Computed values

Task: estimate the HSE result for V_O defect in the interface region of SiO₂ on Si(111) (z = 1.0 Å into a-SiO₂ (z = 0 at interface 2), bonding neighbors: 2 Si) (remark: one site in one model).
Answer: net spin moment of the cell at charge 0 0.00 Bohr magnetons and d_min(Si–Si) across the vacancy, q = 0 2.48 Å